triclinic Ca4AsP11 [No. 1] by PBEsol -> S-wave velocity of the polycrystalline material 2.943 km/s, Debye temperature from elastic constants 350.7 K
monoclinic Li2YSbTeSe3 [No. 6] by PET-OMAD-S (machine-learned potential) -> S-wave velocity of the polycrystalline material 2.011 km/s, Debye temperature from elastic constants 232.1 K
orthorhombic Sn5Ge2Si3 [No. 44] by PBEsol -> S-wave velocity of the polycrystalline material 2.351 km/s, Debye temperature from elastic constants 258.9 K
triclinic In6N2P2SbAs [No. 1] by PBEsol -> S-wave velocity of the polycrystalline material 2.262 km/s, Debye temperature from elastic constants 264.5 K
monoclinic Mg5ZnSSe2Te3 [No. 6] by MACE-MPA-0 (machine-learned potential) -> S-wave velocity of the polycrystalline material 2.136 km/s, Debye temperature from elastic constants 231.4 K
monoclinic Tl4InBr3I2 [No. 12] by PBEsol -> S-wave velocity of the polycrystalline material 0.953 km/s, Debye temperature from elastic constants 95.45 K
orthorhombic Cd2Zn2STeSe2 [No. 38] by PBEsol -> S-wave velocity of the polycrystalline material 1.935 km/s, Debye temperature from elastic constants 219.3 K
Al2S2Se [Imm2] by PBEsol -> S-wave velocity of the polycrystalline material 2.650 km/s, Debye temperature from elastic constants 311.2 K
monoclinic Ba3SrHf2Se6S2 [No. 5] by PBEsol -> S-wave velocity of the polycrystalline material 1.568 km/s, Debye temperature from elastic constants 166.0 K
orthorhombic ZnCd4SSe4 [No. 44] by PBEsol -> S-wave velocity of the polycrystalline material 1.791 km/s, Debye temperature from elastic constants 202.2 K
CrPd2Ni3P3 [Amm2] by SevenNet-l3i5 (machine-learned potential) -> S-wave velocity of the polycrystalline material 1.967 km/s, Debye temperature from elastic constants 289.3 K
monoclinic Rb2MgZnSTe2 [No. 8] by PBEsol -> S-wave velocity of the polycrystalline material 1.679 km/s, Debye temperature from elastic constants 175.5 K